{"compound": "ordered Ge0.5Si2.5N4", "space_group": "F-43m", "system": "under uniaxial strain of +1.6% in the [111] direction", "method": "DFT-r2SCAN", "lattice constant a [Å]": 7.842, "density [g/cm³]": 4.479, "mean distance to the nearest neighbour [Å]": 1.838, "shortest distance from Ge to its first shell of neighbours [Å]": 1.849, "longest distance from Ge to its first shell of neighbours [Å]": 1.869, "mean transverse strain [%]": -0.144}